First-principles data

Nb₉Li₇O₁₈ in P-62m, #189 by r2SCAN → formation energy -2.59 eV/atom
GaNaSi₂O₆ in P4₃2₁2, #96 by r2SCAN → formation energy -2.66 eV/atom
Ga₁₃Cs₃As₁₀ in R-3, #148 by r2SCAN → formation energy -0.41 eV/atom
CuGeSbTe in R-3m, #166 by r2SCAN+rVV10 → formation energy 0.06 eV/atom
Zr₇La₈SrN₁₆ in P-1, #2 by r2SCAN → formation energy -1.67 eV/atom
Al₂BiAcO₆ in Pmc2₁, #26 by HSE06 → formation energy -2.74 eV/atom
Bi₄Ni in P4/nbm, #125 by r2SCAN+rVV10 → formation energy 0.10 eV/atom
ZnGa2SnN4 in I-42m by r2SCAN → formation energy -0.35 eV/atom